Computed values

Q: What does rMS-RPBEl give for MgSc3O (space group Pmmm)?
A: The formation energy is -1.1 eV/atom.

Q: What does HSE06 give for TiRhIr2Al8 (space group P4/mmm) (remark: doubtful: it includes the strain energy of another functional's geometry)?
A: The formation energy is -0.6 eV/atom.

Task: estimate the SCAN result for SrNiCuAl (space group R3m).
Answer: formation energy -0.3 eV/atom

Task: estimate the PBEsol result for GaAl6N3As4 (space group R3m).
Answer: formation energy -0.4 eV/atom

Q: What does LDA give for CdZn2SeS2 (space group Cc) (remark: doubtful: it includes the strain energy of another functional's geometry)?
A: The formation energy is -0.7 eV/atom.

Task: estimate the r2SCAN result for Ti2AlSn (space group I-4m2).
Answer: formation energy -0.4 eV/atom

Q: What does HSE06 give for Cs3ClI2 (space group P-3m1)?
A: The formation energy is -1.9 eV/atom.

Task: estimate the r2SCAN result for Nb2Ga (space group I4/mmm).
Answer: formation energy -0.2 eV/atom

Q: What does r2SCAN give for Pb4Sn2SeSTe4 (space group C2)?
A: The formation energy is -0.5 eV/atom.

Task: estimate the rMS-RPBEl result for Sc2S (space group P-3m1).
Answer: formation energy -1.2 eV/atom

Task: estimate the AM05 result for T-YNbO4 (remark: doubtful: it includes the strain energy of another functional's geometry).
Answer: formation energy -3.1 eV/atom

Task: estimate the LDA result for Mn2N (space group P63/mmc) (remark: doubtful: it includes the strain energy of another functional's geometry).
Answer: formation energy -0.6 eV/atom

Q: What does r2SCAN-L give for BaKAuF6 (space group C2) (remark: doubtful: it includes the strain energy of another functional's geometry)?
A: The formation energy is -2.4 eV/atom.

Task: estimate the SCAN result for Mg2ZrO4 (space group C2/m).
Answer: formation energy -3.3 eV/atom

Q: What does MS-PBEl give for Ba4AsTe2I (space group I4/mmm)?
A: The formation energy is -1.7 eV/atom.

Task: estimate the BLYP result for Cr2FeIr9 (space group P-3m1) (remark: doubtful: it includes the strain energy of another functional's geometry).
Answer: formation energy -0.1 eV/atom

Task: estimate the rVV10 result for PI3 (space group P-1).
Answer: formation energy -0.4 eV/atom
As measured, PI3 (P63) has a formation enthalpy of -10.9 kcal/mol (298 K, relative to white phosphorus).

Task: estimate the r2SCAN result for WC-type TaC.
Answer: formation energy -0.3 eV/atom
Experiment gives TaC (phase not stated) a formation enthalpy of -144.1 kJ/mol (single crystal, 298.15 K, extrapolated to x = 1 from TaC_x data, oxygen bomb calorimetry).

Q: What does PBEsol give for VCo3S4 (space group P-43m)?
A: The formation energy is -0.6 eV/atom.

Task: estimate the MS-B86bl result for MoNiCu2 (space group P4mm) (remark: doubtful: it includes the strain energy of another functional's geometry).
Answer: formation energy 0.1 eV/atom

Q: What does rev-vdW-DF2 give for SrPdAuSi2 (space group I-4m2)?
A: The formation energy is -0.6 eV/atom.

Q: What does PBEsol give for Ga4P2AsSb (space group I-42m)?
A: The formation energy is -0.3 eV/atom.

Task: estimate the HSE06 result for RuPtP (space group F-43m).
Answer: formation energy -0.7 eV/atom

Q: What does LDA give for Ba3Ti2Te6 (space group I4/mmm) (remark: doubtful: it includes the strain energy of another functional's geometry)?
A: The formation energy is -1.2 eV/atom.

Task: estimate the r2SCAN+rVV10 result for Ta2IrAl3 (space group P6_3/mmc).
Answer: formation energy -0.6 eV/atom

Q: What does SevenNet-l3i5 (machine-learned potential) give for AgMn2TlTe4 (space group I-42m)?
A: The formation energy is -0.1 eV/atom.

Task: estimate the r2SCAN result for ZnAlPO (space group Pca2_1).
Answer: formation energy -1.2 eV/atom

Q: What does r2SCAN give for Cd4SSe2Te (space group R3m)?
A: The formation energy is -0.6 eV/atom.

Task: estimate the r2SCAN result for Hf3Rh (space group Fm-3m).
Answer: formation energy -0.2 eV/atom

Q: What does PBEsol give for CsRbLiGaH6 (space group P3m1)?
A: The formation energy is -0.2 eV/atom.

Q: What does vdW-DF-cx give for Co4Ti3Fe (space group Im-3m)?
A: The formation energy is -0.3 eV/atom.

Task: estimate the PET-OMat-S (machine-learned potential) result for Hf3V2CN4 (space group P3m1).
Answer: formation energy -1.0 eV/atom